Simulation summary

DFT-PBE run on TiPt (Pm3̄m), constrained to the TiFe lattice finished: average nearest-neighbor distance ⟨dNN⟩ = 2.555 Å, ⟨d⟩ from the Pt site to its 8 NNs = 2.555 Å
DFT-PBEsol run on AsP, two-dimensional crystal, biaxial strain ε∥ = +0.75% finished: average nearest-neighbor distance ⟨dNN⟩ = 2.299 Å, thickness t measured between outermost atomic centres = 2.382 Å, d_min(P–first shell) = 2.205 Å, largest P–ligand distance in the first coordination shell = 2.388 Å
DFT-PBE run on SnO, sheet, +3% biaxial strain in its plane finished: average nearest-neighbor distance ⟨dNN⟩ = 2.287 Å, thickness t measured between outermost atomic centres = 2.281 Å, d_min(O–first shell) = 2.287 Å, largest O–ligand distance in the first coordination shell = 2.287 Å
DFT-PBE run on CdPbS₂ (R3m), constrained to the CdHgS₂ lattice finished: average nearest-neighbor distance ⟨dNN⟩ = 2.531 Å, ⟨d⟩ from the Pb site to its 4 NNs = 2.720 Å
DFT-PBE run on lanthanum oxide chloride (P4/nmm), constrained to the YOCl lattice finished: average nearest-neighbor distance ⟨dNN⟩ = 2.543 Å, ⟨d⟩ from the La site to its 4 NNs = 2.322 Å
DFT-PBEsol run on GeSi₃ (Cm), (001) in-plane biaxial strain of -3%, no out-of-plane cell relaxation finished: average nearest-neighbor distance ⟨dNN⟩ = 2.316 Å, d_min(Si–first shell) = 2.301 Å, largest Si–ligand distance in the first coordination shell = 2.378 Å
rev-vdW-DF2 run on Sc₂Ge₂Te₅ (P3̄m1), (0001) in-plane biaxial strain of +4.5%, no out-of-plane cell relaxation finished: average nearest-neighbor distance ⟨dNN⟩ = 2.971 Å, d_min(Te–first shell) = 2.885 Å, largest Te–ligand distance in the first coordination shell = 3.133 Å
DFT-PBEsol run on SnSi₂ (P3̄m1), constrained to the GeSi₂ lattice finished: average nearest-neighbor distance ⟨dNN⟩ = 2.320 Å, ⟨d⟩ from the Sn site to its 4 NNs = 2.435 Å